Relaxed structures from a DFT study of B on Si's site next to interstitial Li in SiO2 (P3221)

They can include metastable forms and reference structures, such as a clean host or a free molecule. Learned potentials proposed many of the starting structures, and made any amorphous part.

A periodic cell (BLiO96Si47, charge +1, net moment 1 μB), relaxed in HSE06:
145
Lattice="-12.4556 4.3147 0 -2.4911 -12.9442 0 7.4733 4.3147 10.9336" pbc="T T T"
Si -6.194 -10.666 0.038
Si -8.676 -6.371 0.025
Si -6.177 -2.058 0.019
Si -11.133 -2.048 0.014
Si -8.648 2.236 0.015
O -12.184 2.539 0.645
O -4.749 -10.402 0.692
O -2.246 -6.159 0.672
O -12.243 -6.09 0.711
O -7.24 -6.139 0.71
O -9.719 -1.775 0.734
O -4.749 -1.761 0.702
O -7.225 2.512 0.708
O -2.237 -2.413 1.022
O -2.273 -11.165 1.075
O -4.739 -6.867 1.092
O -12.204 -2.53 1.117
O -9.719 1.813 1.138
O -9.749 -6.803 1.15
O -7.228 -2.496 1.158
O -4.739 1.826 1.181
Si -3.684 -10.89 1.804
Si -6.154 -6.596 1.804
Si -1.18 -6.588 1.807
Si -11.178 -6.534 1.845
Si -3.647 -2.245 1.769
Si -11.159 2.076 1.809
Si -8.656 -2.244 1.851
Si -6.179 2.075 1.855
O -4.067 -3.671 2.405
O -1.656 -7.952 2.518
O -6.63 -7.949 2.535
O -9.136 -3.615 2.547
O 0.799 -3.599 2.512
O -1.694 0.684 2.487
O -11.653 -7.897 2.558
O -6.665 0.712 2.558
O -3.536 -9.745 2.927
O -5.998 -5.418 2.903
O -1.044 -5.427 2.922
O 1.41 -1.073 2.915
O -11.046 -5.366 2.958
O -3.524 -1.155 2.952
O -8.522 -1.105 2.989
O -6.063 3.245 2.96
Si -5.011 -4.321 3.533
Si -2.606 -8.633 3.627
Si -0.107 -4.324 3.635
Si -2.586 -0.027 3.627
Si -7.55 -8.65 3.654
Si -10.071 -4.296 3.665
Si -7.596 0.017 3.673
Si -10.109 4.327 3.65
O -5.903 -3.126 4.182
O -3.547 -7.511 4.305
O -8.421 -7.533 4.42
O -10.92 -3.178 4.445
O -1.057 -3.24 4.355
O -3.54 1.047 4.35
O -8.536 1.099 4.392
O 1.401 1.108 4.354
O -4.135 -4.978 4.712
O -1.625 -0.704 4.73
O -4.125 3.572 4.743
O -1.699 -9.312 4.772
O -9.13 -5.027 4.76
O 0.842 -5.005 4.755
O -6.631 -0.667 4.788
O -9.187 3.615 4.767
Si -5.991 -2.018 5.334
Si -3.687 -6.357 5.415
Si -1.143 -2.06 5.449
Si -8.694 -6.385 5.489
Si 1.293 -6.339 5.537
Si -3.673 2.205 5.462
Si -8.671 2.272 5.491
Si 1.28 2.266 5.467
O 0.287 -1.806 6.136
O -2.313 -6.098 6.195
O -4.655 -1.734 6.158
O -2.26 2.476 6.18
O 2.709 2.537 6.157
O -7.238 2.562 6.169
O -7.357 -5.981 6.348
O 2.619 -6.011 6.419
O -7.012 -2.799 6.405
O -4.818 -6.811 6.482
O 0.169 -6.833 6.577
O -2.192 -2.495 6.6
O 2.752 -2.515 6.637
O -4.764 1.754 6.559
O 0.24 1.802 6.605
O -7.286 6.08 6.57
Si -6.167 -6.582 7.294
Si -1.239 -6.565 7.303
Si 1.308 -2.255 7.301
Si -3.609 -2.233 7.3
Si -6.178 2.044 7.269
Si -1.189 2.04 7.3
Si 3.756 2.074 7.284
Li -7.557 -4.263 7.504
B 3.241 -6.369 7.565
O -6.704 0.676 7.943
O -1.713 -7.931 8.003
O 3.213 -7.711 7.997
O -4.13 -3.607 7.968
O 0.789 -3.607 8.012
O -1.647 0.669 8.007
O 3.275 0.741 8.031
O -4.123 5.005 8.005
O 3.913 -5.477 8.324
O 3.942 3.278 8.347
O -1.091 -5.405 8.412
O -6.04 -5.338 8.351
O -3.527 -1.103 8.438
O 1.412 -1.087 8.406
O -5.997 3.186 8.398
O -1.086 3.205 8.411
Si -7.633 -0.038 9.048
Si 2.337 -8.565 9.099
Si -5.027 -4.297 9.111
Si -0.152 -4.304 9.121
Si -2.584 0.007 9.136
Si 2.359 -0.007 9.129
Si -5.079 4.295 9.11
Si -0.139 4.296 9.118
O 3.893 -3.267 9.786
O -6.003 -3.22 9.795
O -1.098 -3.218 9.842
O -3.518 1.124 9.819
O -6.015 5.429 9.765
O -1.077 5.39 9.839
O 1.389 -7.548 9.886
O 1.425 1.066 9.877
O 5.908 3.654 10.059
O -4.129 -5.037 10.202
O 0.791 -5.014 10.225
O -6.683 -0.734 10.152
O 3.326 -0.732 10.197
O -4.153 3.633 10.246
O 0.81 3.602 10.217
O -1.663 -0.682 10.261
Si -6.177 -2.056 10.914
Si 3.799 -2.1 10.902
Si 6.329 2.3 10.852

A periodic cell (BLiO96Si47), relaxed in HSE06:
145
Lattice="-12.4556 4.3147 0 -2.4911 -12.9442 0 7.4733 4.3147 10.9336" pbc="T T T"
Si -8.664 -6.351 0.019
Si -6.179 -2.086 0.02
Si -8.661 2.194 0.021
O -4.756 -10.388 0.72
O -2.242 -6.164 0.699
O -12.226 -6.084 0.695
O -7.242 -6.09 0.727
O -9.732 -1.789 0.695
O -4.765 -1.793 0.721
O -12.235 2.504 0.696
O -7.245 2.471 0.728
O -2.259 -11.117 1.105
O -9.736 -6.813 1.133
O -4.743 -6.827 1.094
O -12.204 -2.556 1.115
O -7.253 -2.519 1.139
O -2.281 -2.488 1.074
O -9.75 1.775 1.126
O -4.741 1.754 1.088
Si -3.679 -10.863 1.818
Si -6.151 -6.556 1.82
Si -1.17 -6.602 1.824
Si -11.167 -6.545 1.823
Si -8.68 -2.245 1.829
Si -3.686 -2.243 1.824
Si -11.175 2.05 1.828
Si -6.147 2.02 1.823
O -1.648 -7.967 2.532
O -11.651 -7.917 2.514
O -6.624 -7.927 2.522
O -9.17 -3.601 2.543
O -1.663 0.708 2.508
O -4.176 -3.583 2.573
O 0.812 -3.62 2.554
O -6.62 0.669 2.56
O -1.013 -5.454 2.948
O -8.553 -1.073 2.926
O -3.537 -1.084 2.926
O 1.422 -1.086 2.92
O -5.99 3.197 2.918
O -3.548 -9.724 2.952
O -11.036 -5.397 2.951
O -6.014 -5.41 2.95
Si -7.533 -8.66 3.626
Si -2.601 -8.627 3.649
Si -2.576 -0.006 3.627
Si -10.096 4.329 3.628
Si -0.072 -4.364 3.682
Si -10.082 -4.31 3.667
Si -5.114 -4.288 3.681
Si -7.605 0.004 3.655
O -3.528 -7.495 4.327
O -8.532 1.141 4.316
O 1.424 1.124 4.326
O -8.458 -7.578 4.382
O -1.036 -3.288 4.4
O -6.082 -3.238 4.431
O -3.516 1.067 4.37
O -10.975 -3.238 4.45
O -9.108 -5.056 4.725
O -1.616 -0.728 4.699
O -4.098 3.597 4.733
O -1.697 -9.313 4.792
O -4.172 -4.988 4.794
O 0.896 -5.042 4.776
O -6.721 -0.706 4.797
O -9.166 3.643 4.752
Si -8.677 -6.415 5.453
Si -3.661 -6.36 5.459
Si -6.293 -2.065 5.544
Si -1.191 -2.082 5.457
Si -3.663 2.232 5.469
Si -8.674 2.275 5.451
Si 1.299 2.258 5.464
Si 1.402 -6.372 5.565
O -2.26 -6.11 6.199
O 0.208 -1.807 6.199
O -7.252 2.549 6.157
O -2.25 2.497 6.189
O 2.722 2.525 6.163
O -7.298 -6.053 6.268
O -9.662 -1.814 6.288
O -4.864 -1.806 6.259
O -4.759 -6.859 6.549
O -2.322 -2.484 6.532
O 0.252 -6.804 6.625
O -7.381 -2.543 6.631
O 2.713 -2.516 6.558
O -4.763 1.801 6.561
O 0.247 1.765 6.582
O -7.26 6.075 6.555
Si -6.148 -6.609 7.291
Si -1.173 -6.556 7.312
Li -7.493 -4.28 7.29
Si 1.304 -2.258 7.29
B -8.704 -2.182 7.29
Si -3.714 -2.237 7.295
Si -1.172 2.03 7.29
Si -6.191 2.053 7.269
Si 3.795 2.098 7.286
O -9.053 -3.508 7.949
O -1.668 -7.918 8.02
O -4.122 -3.619 8.026
O 0.824 -3.607 8.022
O -6.689 0.695 7.955
O -1.651 0.669 7.999
O 3.312 0.77 8.048
O -4.135 5.008 8.032
O 3.912 -5.483 8.293
O -6.054 -5.336 8.314
O 3.997 3.31 8.322
O -1.071 -5.39 8.424
O -3.546 -1.095 8.418
O 1.461 -1.083 8.381
O -6.033 3.217 8.382
O -1.037 3.197 8.392
Si 2.445 -8.526 9.037
Si -7.637 -0.085 9.016
Si -5.052 -4.322 9.128
Si -0.123 -4.294 9.13
Si -2.604 0.005 9.117
Si 2.4 -0.009 9.123
Si -5.116 4.306 9.122
Si -0.101 4.288 9.112
O 1.482 -7.477 9.784
O 3.919 -3.298 9.806
O -1.061 -3.184 9.828
O -3.54 1.128 9.788
O -1.065 5.348 9.848
O -6.049 5.434 9.787
O -6.013 -3.27 9.857
O 1.439 1.036 9.882
O -6.653 -0.744 10.129
O 5.847 3.649 10.149
O -4.153 -5.094 10.198
O 3.368 -0.747 10.179
O 0.836 3.579 10.21
O 0.789 -4.985 10.264
O -1.684 -0.671 10.255
O -4.199 3.623 10.254
Si 1.31 -6.355 10.925
Si -6.172 -2.052 10.914
Si 3.817 -2.119 10.899
Si -3.683 2.254 10.932
Si 6.272 2.286 10.899

A periodic cell (BLiO96Si47, charge +1, net moment 1 μB), relaxed in DD-r2SCAN (41.7% exact exchange):
145
Lattice="-12.2604 4.2471 0 -2.4521 -12.7414 0 7.3562 4.2471 10.7833" pbc="T T T"
Si -6.089 -10.469 0.04
Si -8.528 -6.243 0.022
Si -10.951 -1.994 0.01
Si -6.072 -1.992 0.015
Si -8.5 2.223 0.018
O -4.632 -10.232 0.644
O -2.167 -6.034 0.637
O -4.627 -1.732 0.648
O -11.947 2.495 0.599
O -12.011 -5.992 0.656
O -7.082 -6.041 0.665
O -9.521 -1.749 0.679
O -7.063 2.463 0.663
O -2.195 -10.997 1.091
O -4.617 -6.751 1.124
O -11.97 -2.488 1.139
O -2.156 -2.386 1.058
O -9.555 -6.7 1.162
O -7.068 -2.455 1.176
O -9.52 1.77 1.159
O -4.616 1.795 1.206
Si -3.583 -2.233 1.748
Si -3.618 -10.741 1.775
Si -10.995 -6.455 1.81
Si -6.047 -6.514 1.786
Si -1.151 -6.501 1.785
Si -8.51 -2.233 1.82
Si -10.972 2.013 1.782
Si -6.068 2.012 1.832
O -4.039 -3.648 2.347
O -1.659 -7.869 2.437
O 0.765 -3.593 2.437
O -1.696 0.633 2.41
O -6.548 -7.871 2.464
O -11.5 -7.816 2.474
O -9.015 -3.602 2.471
O -6.581 0.65 2.487
O -3.507 -9.634 2.923
O -5.937 -5.372 2.91
O -1.051 -5.386 2.934
O -10.898 -5.325 2.947
O -3.502 -1.171 2.945
O 1.362 -1.104 2.911
O -8.425 -1.128 2.977
O -5.995 3.147 2.958
Si -4.971 -4.25 3.495
Si -7.465 -8.514 3.604
Si -2.593 -8.498 3.572
Si -0.13 -4.255 3.589
Si -9.943 -4.228 3.61
Si -7.511 0.011 3.619
Si -2.58 -0.021 3.573
Si -9.979 4.258 3.595
O -5.852 -3.05 4.106
O -3.516 -7.354 4.206
O -3.517 1.08 4.248
O -8.329 -7.367 4.301
O -10.788 -3.084 4.328
O -1.061 -3.14 4.253
O -8.432 1.121 4.289
O 1.35 1.129 4.252
O -1.691 -9.122 4.736
O -9.016 -4.898 4.738
O -4.095 -4.858 4.687
O 0.809 -4.876 4.734
O -1.63 -0.644 4.701
O -9.062 3.604 4.733
O -4.096 3.567 4.731
O -6.564 -0.632 4.754
Si -3.606 -6.234 5.338
Si -5.907 -1.972 5.267
Si -8.543 -6.26 5.409
Si -1.118 -1.998 5.372
Si -3.608 2.197 5.39
Si -8.526 2.26 5.411
Si 1.273 2.254 5.386
Si 1.299 -6.214 5.455
O 0.319 -1.767 6.024
O -7.08 2.519 6.044
O 2.717 2.495 6.027
O -2.204 -6.003 6.053
O -4.566 -1.723 6.067
O -2.181 2.442 6.057
O -7.182 -5.89 6.214
O -9.597 -1.679 6.266
O -4.672 -6.708 6.445
O -6.872 -2.706 6.422
O 0.241 -6.717 6.543
O -2.122 -2.457 6.536
O -4.645 1.718 6.511
O 0.283 1.777 6.547
O -7.117 5.99 6.523
O 2.747 -2.47 6.574
Si -6.047 -6.507 7.194
Si -1.194 -6.48 7.199
Si -3.542 -2.226 7.207
Si 1.297 -2.238 7.201
Si -6.075 1.985 7.17
Si -1.157 1.99 7.198
Si 3.711 2.021 7.18
Li -7.435 -4.221 7.436
B 3.196 -6.281 7.452
O -4.07 -3.601 7.835
O -6.633 0.622 7.796
O -1.701 -7.844 7.851
O 3.14 -7.621 7.854
O 0.759 -3.593 7.862
O -1.645 0.622 7.86
O 3.201 0.686 7.878
O -4.084 4.883 7.856
O -1.103 -5.353 8.331
O 3.764 -5.396 8.284
O -5.96 -5.301 8.279
O 1.365 -1.11 8.333
O -5.936 3.096 8.319
O -1.09 3.12 8.33
O 3.851 3.191 8.268
O -3.491 -1.129 8.361
Si -7.559 -0.023 8.93
Si 2.268 -8.425 8.976
Si -4.967 -4.232 8.995
Si -0.178 -4.23 8.995
Si -2.57 0.01 9.01
Si 2.29 0.004 9.004
Si -5.032 4.227 8.983
Si -0.162 4.24 8.989
O -5.939 -3.126 9.608
O 3.812 -3.141 9.62
O -3.497 1.144 9.644
O -5.95 5.383 9.593
O -1.089 5.363 9.65
O 1.333 -7.379 9.712
O -1.107 -3.113 9.658
O 1.366 1.112 9.685
O -6.618 -0.678 10.049
O 5.784 3.638 9.967
O -4.091 -4.904 10.128
O 0.744 -4.884 10.132
O 3.239 -0.653 10.113
O -4.115 3.616 10.139
O 0.767 3.607 10.124
O -1.658 -0.619 10.161
Si 6.238 2.282 10.708
Si -6.076 -1.999 10.755
Si 3.75 -2.02 10.763

A periodic cell (BLiO96Si47), relaxed in DD-r2SCAN (41.7% exact exchange):
145
Lattice="-12.2604 4.2471 0 -2.4521 -12.7414 0 7.3562 4.2471 10.7833" pbc="T T T"
Si -8.52 -6.224 0.017
Si -10.971 -2 0.001
Si -6.079 -2.013 0.021
Si -8.517 2.193 0.021
O -11.995 -5.977 0.648
O -2.165 -6.05 0.649
O -9.534 -1.756 0.65
O -11.996 2.471 0.647
O -4.634 -10.215 0.665
O -7.085 -5.991 0.678
O -4.647 -1.751 0.666
O -7.085 2.437 0.675
O -2.18 -10.947 1.125
O -4.623 -6.721 1.119
O -11.971 -2.505 1.141
O -2.202 -2.435 1.101
O -4.619 1.735 1.113
O -9.545 -6.697 1.153
O -7.092 -2.473 1.168
O -9.549 1.742 1.15
Si -3.613 -10.712 1.788
Si -10.987 -6.455 1.798
Si -6.045 -6.476 1.795
Si -1.147 -6.509 1.798
Si -8.535 -2.228 1.808
Si -3.624 -2.22 1.798
Si -10.988 1.996 1.801
Si -6.041 1.968 1.798
O -11.498 -7.825 2.443
O -6.544 -7.848 2.445
O -1.67 0.658 2.427
O -1.655 -7.875 2.455
O -9.048 -3.586 2.47
O -4.148 -3.559 2.495
O 0.774 -3.606 2.477
O -6.55 0.619 2.482
O -3.522 -9.611 2.946
O -5.952 -5.366 2.949
O -1.036 -5.398 2.947
O -10.896 -5.343 2.948
O -8.454 -1.095 2.931
O -3.518 -1.1 2.93
O 1.373 -1.108 2.918
O -5.926 3.106 2.921
Si -7.451 -8.517 3.575
Si -2.591 -8.488 3.595
Si -0.11 -4.283 3.63
Si -9.958 -4.232 3.618
Si -5.068 -4.217 3.629
Si -7.519 0.008 3.606
Si -2.575 0.01 3.575
Si -9.968 4.266 3.579
O -3.503 -7.338 4.231
O 1.368 1.145 4.234
O -8.427 1.165 4.225
O -8.366 -7.401 4.261
O -1.055 -3.17 4.286
O -10.835 -3.124 4.341
O -6.025 -3.149 4.339
O -3.498 1.119 4.256
O -9.004 -4.923 4.712
O -1.631 -0.649 4.683
O -9.044 3.633 4.722
O -4.074 3.605 4.722
O -1.693 -9.123 4.756
O -4.13 -4.866 4.759
O 0.838 -4.904 4.758
O -6.634 -0.646 4.763
Si -8.536 -6.287 5.375
Si -3.593 -6.233 5.38
Si -1.163 -2.008 5.38
Si -3.597 2.236 5.393
Si -8.526 2.269 5.378
Si 1.288 2.25 5.388
Si 1.383 -6.236 5.486
Si -6.187 -2.004 5.47
O -7.089 2.515 6.034
O 2.727 2.492 6.033
O -7.139 -5.956 6.139
O -2.177 -6.007 6.07
O -4.742 -1.776 6.132
O 0.256 -1.763 6.065
O -2.166 2.469 6.059
O -9.471 -1.762 6.158
O -4.638 -6.746 6.496
O 2.719 -2.463 6.514
O -2.232 -2.437 6.489
O 0.29 1.75 6.534
O -4.639 1.776 6.515
O -7.099 5.974 6.503
O 0.292 -6.701 6.575
O -7.227 -2.485 6.583
Si -6.041 -6.525 7.19
Si -1.147 -6.474 7.209
Li -7.372 -4.221 7.189
B -8.567 -2.151 7.19
Si -3.642 -2.222 7.197
Si 1.291 -2.236 7.19
Si -6.081 2.003 7.17
Si -1.146 1.984 7.19
Si 3.744 2.043 7.183
O -8.947 -3.478 7.797
O -6.604 0.644 7.805
O -1.661 0.624 7.846
O -1.672 -7.836 7.865
O -4.076 -3.607 7.877
O 0.773 -3.586 7.865
O 3.226 0.714 7.891
O -4.099 4.89 7.884
O 3.809 -5.42 8.221
O -5.986 -5.29 8.24
O 3.908 3.219 8.247
O -1.087 -5.345 8.345
O -3.523 -1.116 8.346
O 1.398 -1.103 8.314
O -5.971 3.129 8.309
O -1.056 3.111 8.32
Si 2.376 -8.385 8.909
Si -7.552 -0.068 8.893
Si -5.001 -4.246 9.005
Si -0.155 -4.223 9.001
Si -2.594 0.009 8.992
Si 2.319 0.003 9
Si -5.067 4.242 8.999
Si -0.139 4.233 8.986
O 1.423 -7.318 9.615
O 3.827 -3.178 9.621
O -3.514 1.151 9.623
O -5.983 5.391 9.62
O -5.948 -3.157 9.667
O -1.078 -3.093 9.657
O 1.376 1.088 9.696
O -1.087 5.331 9.656
O -6.591 -0.674 10.039
O 5.737 3.643 10.041
O -4.121 -4.95 10.119
O 3.271 -0.671 10.094
O -1.677 -0.613 10.145
O -4.156 3.611 10.149
O 0.778 3.588 10.123
O 0.751 -4.861 10.154
Si 3.763 -2.047 10.749
Si 1.299 -6.226 10.773
Si -6.07 -1.987 10.761
Si 6.184 2.28 10.751

A periodic cell (BLiO96Si47, charge +1, net moment 1 μB), relaxed in r2SCAN:
145
Lattice="-12.2978 4.2601 0 -2.4596 -12.7802 0 7.3787 4.2601 10.8319" pbc="T T T"
Si -6.103 -10.49 0.038
Si -8.545 -6.25 0.017
Si -10.976 -1.988 0.017
Si -6.083 -1.988 0.014
Si -8.522 2.243 0.019
O -4.618 -10.258 0.617
O -2.149 -6.062 0.603
O -12.011 -6.003 0.637
O -7.072 -6.044 0.637
O -4.614 -1.724 0.628
O -11.965 2.518 0.589
O -7.058 2.48 0.644
O -9.522 -1.74 0.67
O -2.171 -11.038 1.117
O -4.606 -6.791 1.147
O -2.141 -2.41 1.103
O -9.549 -6.732 1.189
O -11.978 -2.507 1.171
O -7.059 -2.474 1.206
O -9.526 1.772 1.187
O -4.602 1.793 1.234
Si -3.62 -10.783 1.778
Si -11.014 -6.488 1.819
Si -6.062 -6.547 1.788
Si -1.151 -6.534 1.788
Si -8.525 -2.251 1.835
Si -3.595 -2.238 1.768
Si -11.002 2.012 1.794
Si -6.081 2.004 1.839
O -6.584 -7.923 2.446
O -1.665 -7.923 2.428
O -4.08 -3.662 2.367
O 0.763 -3.632 2.428
O -1.701 0.609 2.398
O -11.534 -7.872 2.463
O -9.039 -3.646 2.461
O -6.606 0.618 2.47
O -5.981 -5.411 2.946
O -3.542 -9.679 2.954
O -10.947 -5.362 2.983
O -1.092 -5.412 2.954
O -8.462 -1.156 3.026
O -3.541 -1.172 2.983
O 1.345 -1.125 2.952
O -6.035 3.129 2.999
Si -5.013 -4.271 3.53
Si -7.507 -8.539 3.618
Si -2.612 -8.525 3.588
Si -0.155 -4.265 3.6
Si -9.981 -4.241 3.627
Si -7.537 0.01 3.64
Si -2.599 -0.007 3.592
Si -10.017 4.271 3.613
O -5.917 -3.054 4.136
O -3.548 -7.358 4.201
O -1.099 -3.124 4.241
O -3.544 1.124 4.243
O 1.335 1.152 4.25
O -8.399 -7.372 4.284
O -10.842 -3.071 4.315
O -8.474 1.142 4.288
O -4.128 -4.854 4.746
O -1.641 -0.608 4.747
O -1.702 -9.123 4.781
O -9.05 -4.884 4.789
O 0.782 -4.866 4.777
O -6.569 -0.593 4.801
O -9.087 3.646 4.779
O -4.113 3.627 4.779
Si -5.933 -1.961 5.322
Si -8.566 -6.273 5.431
Si -3.611 -6.251 5.369
Si -1.117 -1.99 5.391
Si -3.605 2.233 5.415
Si -8.541 2.279 5.437
Si 1.286 2.271 5.413
Si 1.297 -6.225 5.476
O 0.35 -1.768 6.017
O 2.757 2.511 6.031
O -2.182 -6.007 6.057
O -4.538 -1.7 6.062
O -7.071 2.539 6.053
O -2.149 2.476 6.057
O -7.166 -5.916 6.204
O -9.62 -1.657 6.281
O -6.893 -2.751 6.417
O -4.649 -6.761 6.508
O 0.26 -6.765 6.59
O -2.098 -2.469 6.588
O 2.785 -2.485 6.627
O -4.62 1.734 6.569
O 0.316 1.774 6.604
O -7.107 6 6.584
Si -6.054 -6.546 7.227
Si -1.194 -6.514 7.231
Si 1.305 -2.257 7.227
Si -3.545 -2.237 7.237
Si -6.079 1.991 7.206
Si -1.152 1.989 7.23
Si 3.728 2.011 7.215
Li -7.458 -4.233 7.441
B 3.214 -6.323 7.461
O -4.08 -3.637 7.843
O -6.635 0.6 7.81
O -1.721 -7.899 7.862
O 3.121 -7.676 7.853
O 0.758 -3.635 7.869
O -1.662 0.597 7.864
O 3.205 0.648 7.882
O -4.103 4.868 7.88
O 3.826 -5.467 8.315
O -5.994 -5.335 8.332
O 3.829 3.169 8.341
O -1.124 -5.392 8.392
O -3.527 -1.146 8.422
O 1.334 -1.131 8.386
O -5.982 3.093 8.388
O -1.118 3.106 8.398
Si 2.252 -8.454 9.017
Si -4.989 -4.242 9.029
Si -0.188 -4.244 9.032
Si -7.57 -0.031 8.963
Si -2.591 0.014 9.048
Si 2.282 -0.004 9.039
Si -5.062 4.242 9.036
Si -0.179 4.251 9.033
O 3.795 -3.159 9.631
O -5.974 -3.116 9.626
O -5.995 5.418 9.626
O 1.302 -7.382 9.73
O -1.13 -3.104 9.674
O 1.354 1.131 9.707
O -3.524 1.171 9.667
O -1.119 5.397 9.674
O 5.783 3.678 10.045
O -6.626 -0.645 10.122
O -4.103 -4.887 10.193
O 0.746 -4.865 10.2
O -1.665 -0.591 10.223
O 3.241 -0.647 10.17
O 0.765 3.647 10.194
O -4.135 3.658 10.217
Si -6.079 -1.996 10.804
Si 3.764 -2.036 10.8
Si 6.253 2.301 10.769
